compound	symmetry	case	expt.	method	remark	CBM depth below vacuum [eV]
KCuH2(110)	#12	16.6-Å-thick slab	-	PBEsol+D3(BJ)	-	1.74
HfVO4	C2/m	(100) surface, 18.1 Å film	-	vdW-DF-cx	-	3.95
Ga4TeS3	#8	freestanding sheet, number of layers: 2	-	HSE06+D3	doubtful	3.35
CsTaSBr4(100)	#5	5.6-Å-thick slab	-	vdW-DF-cx	-	4.53
SrCaZn2Sn2(11-20)	#156	4.7-Å-thick slab	-	vdW-DF2	-	2.45
Rb2CdFCl3(100)	#71	11.1-Å-thick slab	-	DFT-LDA	-	3.19
nickel(II) metavanadate (NiV2O6)	#15	(001) surface, 5.3-Å-thick slab	-	DFT (PBEsol)	-	6.93
Be2Zn3SSe4	Cm	(010) surface, 5.7 Å film	-	WC	-	3.63
Mg2Sc2MnS6	-	(110)-oriented slab, approximately 10 Å thick, indexed in the ordered unit cell, with Te on the outermost S sites	-	BLYP	-	4.11
BeZn3SeTe3(010)	#8	6.2-Å-thick slab	-	HISS	-	3.24
NaLiBe2As2	P-3m1	(11-20) surface, 3.8 Å film	-	r2SCAN meta-GGA	-	2.20
GaAl4P4As(100)	#44	7.8-Å-thick slab	-	r2SCAN meta-GGA	-	4.17
Sn3Ge2Si(100)	#119	4.3 Å thick hydrogen-passivated film	-	r²SCAN+D3(BJ)	-	3.14
MgHg2Zn2Te5	Imm2	(100) surface, 8.9 Å film	-	DFT (PBEsol)	-	4.06
AsP	#10	freestanding sheet, 1 monolayer	-	rVV10	-	4.08
BeZnTe2(11-20)	#156	4.1-Å-thick slab	-	PBEsol+D3(BJ)	-	3.02
La3NOS2(100)	#12	7.8-Å-thick slab	-	r²SCAN+D3(BJ)	-	2.07
NaLaTiO4	P4/nmm	(100) surface, 7.5 Å film	-	r2SCAN meta-GGA	-	1.79
aluminium monoselenide (AlSe)	#186	freestanding sheet, 1 monolayer	-	r2SCAN meta-GGA	-	3.74
TlF	Pmmn	(010) surface, 13.3 Å film	-	WC	-	2.23
NiBi2F8	#12	freestanding sheet, number of layers: 2	-	rVV10	not the ground state; doubtful: this method may have relaxed the cell to another structure than the given one	6.29
CsTl2NbTe4(100)	#121	16.4-Å-thick slab	-	r2SCAN meta-GGA	-	3.92
barium sulphate (BaSO4)	#62	(001) surface, 10.7-Å-thick slab	-	r2SCAN meta-GGA	-	0.81
SrSnS2(010)	#11	8.3-Å-thick slab	-	HSE12s	-	3.00
CsIF(110)	#139	9.3-Å-thick slab	-	r2SCAN meta-GGA	-	3.02
hafnium dioxide (HfO2)	#12	(110) surface, 8.9-Å-thick slab	HfO2 (phase not stated): electron affinity = 2.7 eV	DFT-LDA	-	3.15
arsenopyrite-type FeAsSe(010)	-	8.7-Å-thick slab	-	HSE06 hybrid DFT	-	4.36
Ga2SeS	#160	freestanding sheet, number of layers: 4	-	DFT-LDA	doubtful	3.95
Bi3InTe6	Cmc21	(010) surface, 7.6 Å film	-	PBEsol+D3(BJ)	-	4.33
In2Ga3Sb5(100)	#119	4.4-Å-thick slab	-	r2SCAN meta-GGA	-	3.94
USeO5	#11	freestanding sheet, number of layers: 2	-	r²SCAN+D3(BJ)-ATM	-	4.94
CsPdTe(010)	#12	4.6-Å-thick slab	-	r2SCAN meta-GGA	-	2.91